First-principles data

pristine Ru(101̄0), tetrakis(dimethylamido)hafnium adsorbed on a full inhibitor layer of aniline (bound by aniline → C6H6N* + ½ H2; 3.3 per nm²), A = 0.92 nm² per cell / optB88-vdW//r2SCAN+rVV10 (remark: not checked against measurements; crowded by its periodic images; its electronic state is in doubt; r2SCAN+rVV10's magnetism here may be an artefact) / adsorption energy for molecular (undissociated) adsorption, negative if favorable: -1.23 eV
amorphous HfO₂ with 6.7 OH/nm², tetrakis(dimethylamido)hafnium adsorbed on a full inhibitor layer of (dimethylamino)dimethyl(3,3,3-trifluoropropyl)silane (bound by SiMe2(C2H4CF3)(NMe2) + H* → SiC5H10F3* + C2H7N; 1.7 per nm²), A = 1.19 nm² per cell / ωB97M-V//r2SCAN+rVV10 (remark: not checked against measurements; one patch of a glass that a learned potential made) / adsorption energy for molecular (undissociated) adsorption, negative if favorable: -0.90 eV
clean TiN (100) facet, tricarbonyl(trimethylenemethane)ruthenium adsorbed on a full inhibitor layer of trimethoxy(phenyl)silane (bound by SiPh(OMe)3 → SiC8H11O2* + CH3O*; 1.1 per nm²), A = 1.78 nm² per cell / rev-vdW-DF2//r2SCAN+rVV10 (remark: not checked against measurements; the adsorbed precursor has a lower state, perhaps behind a barrier) / adsorption energy for molecular (undissociated) adsorption, negative if favorable: -0.61 eV
pristine W(110), bis(cyclopentadienyl)dimethylhafnium adsorbed on a full inhibitor layer of aniline (bound by aniline → C6H6N* + ½ H2; 2.7 per nm²), A = 1.48 nm² per cell / r2SCAN+rVV10 (remark: not checked against measurements; its electronic state is in doubt) / adsorption energy for molecular (undissociated) adsorption, negative if favorable: -0.85 eV
pristine Cu(111), SiH3(NSi2H6) adsorbed on a full inhibitor layer of butanethiol (bound by BuSH → C4H9S* + ½ H2; 6.1 per nm²), less one molecule per cell,, A = 1.48 nm² per cell / r2SCAN+rVV10 (remark: not checked against measurements) / adsorption energy for molecular (undissociated) adsorption, negative if favorable: -0.47 eV
methylated amorphous SiO2 (a model of SiOCH), with 2.8 Si-CH3 and 1.4 OH per nm², bis(1-dimethylamino-2-propoxo)nickel adsorbed on a full inhibitor layer of (dimethylamino)trimethylsilane (bound by SiMe3(NMe2) + H* → SiC3H9* + C2H7N; 0.7 per nm²), 1.45 nm² cell / rev-vdW-DF2//r2SCAN+rVV10 (remark: not checked against measurements; one patch of a glass that a learned potential made; the slab may have a lower form) / adsorption energy for molecular (undissociated) adsorption, negative if favorable: -0.79 eV